First-principles data

Calculations on alarsite (aluminium arsenate) (cell parameters taken from AlPO4) with DFT (PBEsol) yield a me* of 0.49 m_0.
Calculations on PbCdSSe [No. 160] (-1.5% isotropic strain within the (0001) plane) with rev-vdW-DF2 yield a me* of 0.21 m_0.